Crystal  Symmetry  Case  Functional  Calculated largest energy gap near the Fermi level [eV]  Calculated energy gap between occupied and unoccupied states [eV]  experimental value
Li2O  P4_2/mnm  sulfur-on-oxygen substitution (S_O), substituted fraction x = 1/8  DFT-PBEsol  2.832  2.832  undoped Li2O (Fm-3m): band gap 8.0 eV (single crystal)
delta′-SrSiO3  P2_1/c  germanium-on-silicon substitution (Ge_Si) (site 1 of 2), substituted fraction x = 1/8  BLYP  4.586  4.586  -